Simulation summary

Al<sub>5</sub>P<sub>2</sub>AsSb<sub>2</sub> (Imm2), at 1.5 GPa by r2SCAN meta-GGA => direction-averaged hole mass m<sub>h</sub> (harmonic mean) 0.273 m_0
CuCdAlTe<sub>3</sub> (copper cadmium aluminum telluride) (Cm) by GGA-PBEsol => direction-averaged hole mass m<sub>h</sub> (harmonic mean) 0.189 m_0, G<sub>VRH</sub> 20.34 GPa, E<sub>Hill</sub> 53.83 GPa, Poisson's ratio (Hill) 0.324, speed of sound (longitudinal, polycrystalline) 3.746 km s⁻¹
2H-CuScO<sub>2</sub> (P6<sub>3</sub>/mmc), +1.5% uniaxial strain along [0001] by GGA-PBEsol (remark: doubtful) => direction-averaged hole mass m<sub>h</sub> (harmonic mean) 1.912 m_0
C<sub>9</sub>H<sub>6</sub>FNO<sub>3</sub>Te (P-1) by HSE12s (remark: doubtful) => direction-averaged hole mass m<sub>h</sub> (harmonic mean) 2.949 m_0
N (C2/c), at 2 GPa by DFT-LDA (remark: doubtful) => direction-averaged hole mass m<sub>h</sub> (harmonic mean) 3.568 m_0
C14H24Si2 (C2/m), at 0.5 GPa by r2SCAN+D3(BJ) (remark: doubtful) => direction-averaged hole mass m<sub>h</sub> (harmonic mean) 2.545 m_0
GeI<sub>2</sub> (P6<sub>3</sub>mc), on the lattice of GeAt2 by MS2 => direction-averaged hole mass m<sub>h</sub> (harmonic mean) 1.686 m_0
BaCaAl<sub>2</sub>O<sub>5</sub> (barium calcium aluminum oxide) (Cm), on the lattice of SrCaAl2O5 by r2SCAN meta-GGA (remark: doubtful) => direction-averaged hole mass m<sub>h</sub> (harmonic mean) 1.590 m_0
RbCsH<sub>2</sub>Cl<sub>4</sub> (I422) by r2SCAN meta-GGA (remark: doubtful) => direction-averaged hole mass m<sub>h</sub> (harmonic mean) 1.556 m_0
CuAlSnSe<sub>4</sub> (copper aluminum tin selenide) (Imma) by r2SCAN meta-GGA (remark: doubtful) => direction-averaged hole mass m<sub>h</sub> (harmonic mean) 0.586 m_0
CsVCl<sub>6</sub> (cesium vanadium chloride) (F-43m) by r2SCAN meta-GGA (remark: doubtful) => direction-averaged hole mass m<sub>h</sub> (harmonic mean) 2.382 m_0
CsNaBr<sub>2</sub> (cesium sodium bromide) (P4/nmm), on the lattice of CsAgBr2 by r2SCAN meta-GGA (remark: doubtful) => direction-averaged hole mass m<sub>h</sub> (harmonic mean) 1.251 m_0
BeHg<sub>3</sub>S<sub>4</sub> (beryllium mercury sulfide) (P-43m), +2.4% biaxial strain in the (001) plane, other dimensions held by HSE06 hybrid DFT (remark: doubtful) => direction-averaged hole mass m<sub>h</sub> (harmonic mean) 0.901 m_0
Li2YScTe4 (P-1) by EV93 => direction-averaged hole mass m<sub>h</sub> (harmonic mean) 0.331 m_0
ScBiSn<sub>2</sub>Se<sub>2</sub>S<sub>3</sub> (Cm), +3.6% biaxial strain in the (001) plane by r2SCAN meta-GGA => direction-averaged hole mass m<sub>h</sub> (harmonic mean) 0.406 m_0, E(ε) − E(0) 17.56 meV per atom, mean biaxial stress (tension positive) 2.739 GPa
Na2CN2 (C2/m), +1% biaxial strain in the (001) plane by HSE06 hybrid DFT => direction-averaged hole mass m<sub>h</sub> (harmonic mean) 2.107 m_0, E(ε) − E(0) 0.838 meV per atom, mean biaxial stress (tension positive) 0.789 GPa